First-principles data

Ag substituting for Ti in amorphous TiSi, mean over sites
functional: RPBE on r2SCAN geometries
remark: not checked against measurements; a learned potential made the glass; some hops differ from the host atom's; only 2 sites gave a value; sites were chosen for an easy hop of the host's atom
solute–vacancy binding energy for an adjacent Ti vacancy (positive = attraction): 0.23 eV

Zn substituting for Ti in amorphous Ru₅₀Ti₅₀, mean over sites
functional: RPBE on r2SCAN geometries
remark: not checked against measurements; a learned potential made the glass; only 1 site gave a value; sites were chosen for an easy hop of the host's atom
solute–vacancy binding energy for an adjacent Ti vacancy (positive = attraction): 0.02 eV
jump barrier into an adjacent titanium vacancy: 0.85 eV

V at an Ti site in a-Ti₃₈B₂₅N₃₇, mean over sites
functional: RPBE on r2SCAN geometries
remark: not checked against measurements; a learned potential made the glass; sites were chosen for an easy hop of the host's atom
solute–vacancy binding energy for an adjacent Ti vacancy (positive = attraction): -0.24 eV
jump barrier into an adjacent titanium vacancy: 1.16 eV
activation energy offset from titanium self-diffusion by vacancy hopping (migration energy difference minus vacancy binding energy): 0.24 eV

In substituting for Ti in amorphous Ti₃₈B₂₅N₃₇, mean over sites
functional: PBEsol on r2SCAN geometries
remark: not checked against measurements; a learned potential made the glass; only 1 site gave a value; sites were chosen for an easy hop of the host's atom
solute–vacancy binding energy for an adjacent Ti vacancy (positive = attraction): -0.08 eV
activation energy offset from titanium self-diffusion by vacancy hopping (migration energy difference minus vacancy binding energy): -1.50 eV

Ag substituting for Ti in amorphous Ti₄₂C₁₇N₄₁, mean over sites
functional: PBEsol on r2SCAN geometries
remark: not checked against measurements; a learned potential made the glass; some hops differ from the host atom's; only 1 site gave a value; sites were chosen for an easy hop of the host's atom
solute–vacancy binding energy for an adjacent Ti vacancy (positive = attraction): 0.95 eV

Ir substituting for Ti in amorphous TiN, mean over sites
functional: PBEsol on r2SCAN geometries
remark: not checked against measurements; a learned potential made the glass; only 1 site gave a value; sites were chosen for an easy hop of the host's atom
solute–vacancy binding energy for an adjacent Ti vacancy (positive = attraction): 0.02 eV
activation energy offset from titanium self-diffusion by vacancy hopping (migration energy difference minus vacancy binding energy): -0.16 eV

Ge substituting for Ti in amorphous Ti₄₇N₃₃O₂₀, mean over sites
functional: RPBE on r2SCAN geometries
remark: not checked against measurements; a learned potential made the glass; some hops don't start from their lowest state; sites were chosen for an easy hop of the host's atom
solute–vacancy binding energy for an adjacent Ti vacancy (positive = attraction): 0.17 eV
jump barrier into an adjacent titanium vacancy: 0.59 eV
activation energy offset from titanium self-diffusion by vacancy hopping (migration energy difference minus vacancy binding energy): -0.56 eV